Calculated properties

Compound  Symmetry  Case  Method  Calculated bandgap [eV]  expt.
Nb5Ru  P4/mmm  -1% biaxial strain in the (001) plane  r²SCAN  0.0  -
Mg₇Pb  P-6m2  -  HSE  0.0  -
Pb₂SnS₃  Amm2  ε_[001] = -1.5%, uniaxial  HSE  1.2  -
Cu₃Au₂AgPb₂  Amm2  -  r²SCAN  0.0  -
Ru₅Pt₄  I4/mmm  ε_[110] = +2%, uniaxial  HSE  0.0  -
MnHfSb2  P-3m1  -  GGA-PBEsol  0.0  -
Pb₄Ge₃Sn  Amm2  P = 1 GPa  r²SCAN  0.0  -
titanium dichloride  Fmm2  -  DD-RSH-CAM  1.3  -
molybdenum ditelluride  -  two-dimensional (2D) nanosheet, +3.2% in-plane biaxial strain  GGA-PBEsol  0.0  -
α2-trititanium aluminide  -  (10-10) biaxial strain, ε = -1.2%  LDA  0.0  unstrained Ti3Al (P63/mmc): band gap = 0 eV (metallic, no gap)
BeZn4Se2Te3  R3m  -  HSE  1.7  -
B₂PN  Amm2  -  HSE  1.0  -
Al₃GaO₄  C2  (001) biaxial strain, ε = +1%  r²SCAN  2.6  -
Pt₂Si₃  P6₃/mmc  (10-10) biaxial strain, ε = +2%  HSE  0.0  -
In5GaAs2Sb4  Cm  +1% biaxial strain in the (010) plane, other dimensions held  sX-LDA  0.0  -
CsRbPtH₄  I-4m2  ε_[100] = +1%, uniaxial  HSE  3.5  -